Simulation summary

r2SCAN+rVV10 predicts that Ta(100)/Ca<sub>4</sub>As<sub>2</sub>O(001) has a closest atomic contact across the interface of 3.06 Å and a potential step due to the interface dipole of 2.36 eV.
r2SCAN+rVV10 with HSE06 band edges predicts that the Ca<sub>2</sub>Al<sub>2</sub>O<sub>5</sub>(010)/MgTiO<sub>3</sub>(10-14) interface has a valence-band edge of Ca<sub>2</sub>Al<sub>2</sub>O<sub>5</sub> above that of MgTiO<sub>3</sub> of 2.01 eV and a conduction-band edge of Ca<sub>2</sub>Al<sub>2</sub>O<sub>5</sub> above that of MgTiO<sub>3</sub> of 2.03 eV.
r2SCAN gives a TiPt<sub>8</sub>/CdTe(001) stack an interfacial energy γ of 0.92 J m-2.
r2SCAN+rVV10 gives V<sub>2</sub>AlC(0001)/Ti<sub>4</sub>O<sub>5</sub>(100) a work of separation of 3.55 J m-2, a closest atomic contact across the interface of 2.05 Å and a work function difference (V<sub>2</sub>AlC minus Ti<sub>4</sub>O<sub>5</sub>) of 2.01 eV.
r2SCAN+rVV10 with HSE06 band edges gives Ir<sub>3</sub>Si(101) on top of Sr<sub>3</sub>SiO<sub>5</sub>(110) (remark: this method failed a lab check: a barrier's change between two metals on one substrate) an n-type Schottky barrier height of 3.45 eV and a p-type Schottky barrier height of 2.16 eV.
r2SCAN+rVV10 with HSE06 band edges gives the RbH(100)/InGaO<sub>3</sub>(11-20) interface a valence-band edge of RbH above that of InGaO<sub>3</sub> of 0.97 eV and a conduction-band edge of RbH above that of InGaO<sub>3</sub> of 1.58 eV.
r2SCAN+rVV10 gives I41/amd LuPO4(110) on Ibam SiSe2(100) a work of separation of 0.22 J m-2, a closest atomic contact across the interface of 2.83 Å and a potential step due to the interface dipole of 0.75 eV.
r2SCAN+rVV10 with HSE06 band edges gives hexagonal La(0001) on top of Ca<sub>3</sub>BiN(110) (remark: this method failed a lab check: a barrier's change between two metals on one substrate) an n-type Schottky barrier height of 0.02 eV.